Crystal, Symmetry, Case, Functional, Remark, Calculated band gap [eV], experiment
Au8InSn2, "C2/m, No. 12", under biaxial strain of -2.25% in the (001) plane, mBEEF, -, 0.00, -
hcp Cu, "P63/mmc, No. 194", -, HSE06 hybrid DFT, -, 0.00, "Cu (Fm-3m): band gap 0 eV (a metal, no gap)"
pyrite-type GeN2, -, "-3% strain along [111], no Poisson relaxation", DFT-LDA, -, 2.74, -
MoNbS6Ti, "P3m1, No. 156", "under biaxial strain of +2% in the (0001) plane, other dimensions fixed", rVV10, -, 0.00, -
S3Se5W4, "Cm, No. 8", +0.75% axial strain in the [010] direction, GFN1-xTB (tight binding), -, 1.88, -
Ge3C4, C2/m, -, r²SCAN0, -, 2.35, -
Se8TaTi3, "P-3m1, No. 164", keeping the Hf3TaSe8 lattice, MS-B86bl, -, 0.00, -
C4H7BrINTe2, "Cc, No. 9", -1% axial strain in the [001] direction, r²SCAN-L, -, 1.97, -
Ir2MnSn4, "R-3m, No. 166", -, HSE12s, not the ground state; doubtful: it relaxed to a cell whose proportions differ from the given one's by over 8%, 0.00, -
IrTi5, "C2/m, No. 12", -, HSE12+SOC, -, 0.00, -
CuFe2Zr3, "Cmmm, No. 65", -, MS-B86bl, -, 0.00, -
RbAg2AuS2, C2/m, C2/m order with 67% unlike pairs, r²SCANh, -, 2.72, -
Sb, "Fm-3m, No. 225", -, r2SCAN meta-GGA, -, 0.00, Sb (amorphous): band gap 0.1 eV
CsKMg2BiSb, Aem2, on the lattice of RbKMg2BiSb, GW (G0W0 from r²SCAN), -, 1.60, -
Cd7STe6, "I-4m2, No. 119", keeping the Hg7STe6 lattice, PBEsol+D3, -, 0.57, -
Ni3AuC, Pm-3m, -, r²SCAN+rVV10, -, 0.00, -